formula	system	theory	remark	shortest bond length F-Ti (to the surface) [Å]	longest bond length F-Ti (to the surface) [Å]	height above the adsorbate-free surface's top heavy atom [Å]
bare, unpassivated (101) surface of the anatase polymorph of TiO2	F atom (bonded to 2 Ti of the surface) of reacted NF3 (split into NO (with O from the slab, with no bond to the surface) and 3 × F (on Ti)), at a coverage of 0.86/nm²	r2SCAN+rVV10	other products may be lower	1.99	2.12	0.0